{"compound": "tetragonal ZrHfGe2O8", "space_group": "No. 119", "method": "PBEsol", "directionally averaged hole effective mass (harmonic mean) [m_0]": 2.329, "arithmetic mean of the Voigt and Reuss shear moduli [GPa]": 88.13, "VRH Young's modulus [GPa]": 232.1, "elastic stiffness coefficient c11 [GPa]": 370.6, "elastic stiffness coefficient c12 [GPa]": 81.48}
{"compound": "Ga2Al2B3As7", "space_group": "I-4m2", "method": "PBEsol", "directionally averaged hole effective mass (harmonic mean) [m_0]": 0.188}
{"compound": "orthorhombic NbAlPb2O6", "space_group": "No. 25", "system": "+0.75% isotropic strain within the (001) plane", "method": "LDA", "directionally averaged hole effective mass (harmonic mean) [m_0]": 0.444, "strain-induced change in total energy [meV atom⁻¹]": 1.263, "mean in-plane stress σ_∥ (positive = tensile) [GPa]": 2.489}
{"compound": "cubic SnZrBa2O6", "space_group": "No. 225", "system": "sheared by +2.4% between the [001] and [110] axes", "method": "rev-vdW-DF2", "remark": "doubtful", "directionally averaged hole effective mass (harmonic mean) [m_0]": 1.214}
{"compound": "rhombohedral Al3LuO6", "space_group": "No. 146", "system": "+2.25% isotropic strain within the (11-20) plane", "method": "PBE", "remark": "doubtful", "directionally averaged hole effective mass (harmonic mean) [m_0]": 2.460}
{"compound": "tetragonal AgLiCl2", "space_group": "No. 123", "method": "PBEsol", "directionally averaged hole effective mass (harmonic mean) [m_0]": 0.581, "arithmetic mean of the Voigt and Reuss shear moduli [GPa]": 13.14, "VRH Young's modulus [GPa]": 36.04, "elastic stiffness coefficient c11 [GPa]": 63.70, "elastic stiffness coefficient c12 [GPa]": 41.46}
{"compound": "monoclinic In2Sc2YN5", "space_group": "No. 8", "system": "under biaxial strain of +2% in the (001) plane, other dimensions fixed", "method": "PBEsol", "directionally averaged hole effective mass (harmonic mean) [m_0]": 0.722, "strain-induced change in total energy [meV atom⁻¹]": 12.74, "mean in-plane stress σ_∥ (positive = tensile) [GPa]": 8.067}
{"compound": "rhombohedral AlGa4InP6", "space_group": "No. 146", "method": "RPBE", "directionally averaged hole effective mass (harmonic mean) [m_0]": 0.296}
{"compound": "monoclinic Ta2Pb3O8", "space_group": "No. 5", "method": "PBE+U", "remark": "doubtful: it relaxed to a cell whose proportions differ from the given one's by over 8%", "directionally averaged hole effective mass (harmonic mean) [m_0]": 1.281}
{"compound": "K2TiF6", "space_group": "P-3m1", "system": "+3% shear strain between [11-20] and [1-100]", "method": "PBEsol", "remark": "doubtful", "directionally averaged hole effective mass (harmonic mean) [m_0]": 5.633}
{"compound": "orthorhombic NaSeH", "space_group": "No. 57", "method": "RPBE", "remark": "doubtful", "directionally averaged hole effective mass (harmonic mean) [m_0]": 0.913}
{"compound": "CdSnGe2O7", "space_group": "C2", "system": "-2.4% biaxial strain in the (001) plane", "method": "PBEsol", "directionally averaged hole effective mass (harmonic mean) [m_0]": 2.371, "strain-induced change in total energy [meV atom⁻¹]": 7.698, "mean in-plane stress σ_∥ (positive = tensile) [GPa]": -3.851}
{"compound": "tetragonal barium tetrafluorostannate", "system": "-2.4% isotropic strain within the (001) plane", "method": "PBE+D3(BJ)", "directionally averaged hole effective mass (harmonic mean) [m_0]": 2.135, "strain-induced change in total energy [meV atom⁻¹]": 4.615, "mean in-plane stress σ_∥ (positive = tensile) [GPa]": -1.725}
{"compound": "tetragonal Hf2CaBaO6", "space_group": "No. 123", "method": "vdW-DF-cx", "directionally averaged hole effective mass (harmonic mean) [m_0]": 1.221}
{"compound": "triclinic Si3GeN4SeO", "space_group": "No. 1", "system": "+1.5% isotropic strain within the (100) plane", "method": "revTPSS", "remark": "doubtful", "directionally averaged hole effective mass (harmonic mean) [m_0]": 1.901}
{"compound": "CaTiO2Se", "space_group": "P3m1", "method": "r2SCAN", "directionally averaged hole effective mass (harmonic mean) [m_0]": 0.583}
{"compound": "PbSO4", "space_group": "Pmn21", "system": "on the lattice of CdSO4", "method": "PBE", "directionally averaged hole effective mass (harmonic mean) [m_0]": 0.671}
{"compound": "triclinic Cd4Si3GeN8", "space_group": "No. 1", "method": "LAK", "directionally averaged hole effective mass (harmonic mean) [m_0]": 1.104}
{"compound": "monoclinic SnHfSi2O8", "space_group": "No. 6", "system": "under biaxial strain of +3% in the (001) plane, other dimensions fixed", "method": "AM05", "directionally averaged hole effective mass (harmonic mean) [m_0]": 1.784}
{"compound": "orthorhombic ordered Hf0.25Zr0.75O2", "space_group": "No. 38", "system": "+0.75% uniaxial deformation along [010]", "method": "PBE", "remark": "doubtful", "directionally averaged hole effective mass (harmonic mean) [m_0]": 1.546}
{"compound": "monoclinic NbTaO5", "space_group": "No. 11", "system": "sheared by +3.38% between the [010] and [100] axes", "method": "PBE", "directionally averaged hole effective mass (harmonic mean) [m_0]": 2.447, "strain-induced change in total energy [meV atom⁻¹]": 2.790, "τ_shear [GPa]": 1.858}
{"compound": "Na2MoO4", "space_group": "Fd-3m", "system": "+1% uniaxial strain along [001]", "method": "rev-vdW-DF2", "directionally averaged hole effective mass (harmonic mean) [m_0]": 5.470}
{"compound": "monoclinic AlGa2InAs4", "space_group": "No. 8", "system": "+1.5% uniaxial deformation along [001]", "method": "PBE", "directionally averaged hole effective mass (harmonic mean) [m_0]": 0.094}
{"compound": "monoclinic PZT 50/50", "space_group": "No. 8", "method": "LDA+U", "directionally averaged hole effective mass (harmonic mean) [m_0]": 0.527}
{"compound": "lonsdaleite (carbon)", "space_group": "No. 194", "system": "at 8 GPa", "lab value": "C (diamond, Fd-3m) at ambient pressure: hole mass 1.1 m_e (300 K)", "method": "PBEsol", "directionally averaged hole effective mass (harmonic mean) [m_0]": 0.453}
{"compound": "tetragonal MgNaKF4", "space_group": "No. 107", "system": "-3.6% isotropic strain within the (001) plane", "method": "PBEsol", "remark": "doubtful", "directionally averaged hole effective mass (harmonic mean) [m_0]": 3.755}
{"compound": "silicon phosphide", "system": "freestanding sheet, +2% in-plane biaxial strain", "method": "LAK", "directionally averaged hole effective mass (harmonic mean) [m_0]": 1.355}
{"compound": "ZrTiO4", "space_group": "C2/m", "system": "+2.4% uniaxial strain along [010]", "method": "PBEsol", "remark": "doubtful", "directionally averaged hole effective mass (harmonic mean) [m_0]": 2.774}
{"compound": "Pb2ZrSnO6", "space_group": "Amm2", "system": "+2% biaxial strain in the (001) plane", "method": "PBEsol", "remark": "doubtful", "directionally averaged hole effective mass (harmonic mean) [m_0]": 1.661, "strain-induced change in total energy [meV atom⁻¹]": 8.010}
{"compound": "orthorhombic SnHfSrBaO6", "space_group": "No. 47", "system": "+1.6% uniaxial deformation along [010]", "method": "r²SCAN+SOC", "remark": "doubtful", "directionally averaged hole effective mass (harmonic mean) [m_0]": 1.225}
{"compound": "orthorhombic ordered Ge0.25Si0.75O2", "space_group": "No. 65", "system": "+0.8% isotropic strain within the (001) plane", "method": "PBEsol", "directionally averaged hole effective mass (harmonic mean) [m_0]": 1.269, "strain-induced change in total energy [meV atom⁻¹]": 1.313, "mean in-plane stress σ_∥ (positive = tensile) [GPa]": 3.651}
{"compound": "tetragonal PbHg2S2Se", "space_group": "No. 119", "method": "PBEsol", "directionally averaged hole effective mass (harmonic mean) [m_0]": 0.352}